Calculated properties

At the HSE06 on r2SCAN geometries level, a Zn atom (bonded to 4 O; 3.88 Å from the defect) at an O vacancy (charge +2; the missing O was bonded to 1 Ga and 3 Zn; nearest metals Zn at 2.3 Å, Zn at 2.4 Å, Ga at 2.7 Å, Zn at 2.7 Å and Zn at 3.2 Å) in amorphous GaZnO_x (Ga/Zn = 1/5) (remark: such values missed their lab check; a learned potential made the glass) shows a ⁶⁷Zn quadrupolar coupling constant C_Q of -22.6 MHz.

According to transition-state theory on CCSD(T)//PBE0-D3(BJ), the gas-phase reaction ZnH(NHtBu) → ZnH(NH2) + Me2C=CH2 (remark: not checked against measurements) has a log10 of the high-pressure-limit unimolecular rate constant k∞ in s⁻¹ at 200 °C of -17.3, a log10 of the high-pressure-limit unimolecular rate constant k∞ in s⁻¹ at 300 °C of -11.9 and a log10 of the high-pressure-limit unimolecular rate constant k∞ in s⁻¹ at 400 °C of -8.1.

According to RPBE ΔSCF on r2SCAN+rVV10 geometries, a surface Mo atom (bonded to H and 10 Mo, and to C of the adsorbate; level with the adsorbate-free surface's top heavy atom; one of 3 alike) beside intact adsorbed (2,4-dimethylpentadienyl)(ethylcyclopentadienyl)ruthenium on Mo(110) (clean surface) (adsorbed at a surface density of 0.89 × 10¹⁴ per cm²) (remark: its lab check passed, but had no case like this; partly dissociated, with a bond stretched by over 18%) has a binding energy of the Mo 3d5/2 photoemission line (zero at the Fermi level, calibrated using one measured line) of 227.67 eV and a ΔBE(Mo 3d5/2) vs. the substrate peak of -0.22 eV.

At the HISS level, interstitial H atom in the vicinity of the a-Al2O3/a-InGaZnO4 interface (0.8 Å from interface 1 in a-InGaZnO4, bonded to 1 O for q = +1 and to 1 Ga + 1 Zn for q = -1, EF at the VBM of a-InGaZnO4, relative to H2 molecules) (remark: one site in one model; not checked against measurements) shows a ΔHf (q = +1) of -4.30 eV and a ΔHf (q = -1) of 4.86 eV.